DFT results

Formula  System  Theory  Work function Φ at 0.8 nm⁻² [eV]  Δq_Bader per adsorbate (mean, negative for electron gain) at 0.8 nm⁻² [e]
an adlayer of NO on Si-terminated tetragonal MoSi2(112)  1.24 nm² cell  rev-vdW-DF2  4.79  -2.24